{"formula": "(010)-oriented ErNiAl4 surface", "sg": "Cmcm, No. 63", "case": "non-spin-polarized", "xc": "DFT (r2SCAN)", "WF [eV]": 4.12}
{"formula": "(001)-oriented HfTiZnN surface", "sg": "Cmcm, No. 63", "xc": "DFT (r2SCAN)", "WF [eV]": 3.76}